{"compound": "LuVO₄ (lutetium orthovanadate)", "space_group": "C2/c", "system": "La dopant on a Lu site (La_Lu), 1 of 4 replaced", "experiment": "undoped LuVO4 (I41/amd): band gap = 3.8 eV (single crystal)", "method": "PBEsol", "remark": "doubtful: it relaxed to a cell whose proportions differ from the given one's by over 8%", "theoretical maximum gap around the Fermi energy [eV]": 2.614, "theoretical HOMO-LUMO gap [eV]": 2.614}